First-principles data

[optB88-vdW//r²SCAN+rVV10] methylated a-SiO2 (SiOCH model) with 2.8 Si-CH3 and 1.4 OH per nm², reaction O-H* + Ru(EtCp)2 → O-Ru(EtCp)* + EtCpH (Ru(EtCp)2 = bis(ethylcyclopentadienyl)ruthenium) at a full inhibitor layer of 1,3-diisopropylimidazol-2-ylidene (bound by IiPr + H* → C9H17N2*; 0.7 per nm²), A = 1.45 nm² per cell (remark: not checked against measurements; one patch of a glass that a learned potential made; the slab may have a lower form): transition-state energy relative to the separated reactants = 1.68 eV, surface reaction barrier starting from the adsorbed state = 2.75 eV, transition-state energy difference between the inhibited and uninhibited surfaces (inhibited − uninhibited, each at its best site) = 0.87 eV, adsorbed-product state energy with respect to the isolated reactants = 0.93 eV, ΔE, separated reactants → separated products = 2.39 eV